* clean tungsten (110) surface, MoOF4 adsorbed on a full inhibitor layer of butanethiol (bound by BuSH → C4H9* + S* + ½ H2; 2.7 per nm²), simulation cell cross-section 1.48 nm²: r2SCAN+rVV10 (remark: the inhibitors move aside, over an unknown barrier) nearest-neighbour distance from the molecule's O to surface W 2.07 Å, nearest-neighbour distance from the molecule's Mo to surface W 2.50 Å, elevation of the precursor's Mo above the highest non-hydrogen atom of the undisturbed layer -2.1 Å, adsorbate net charge from Bader analysis -1.87 e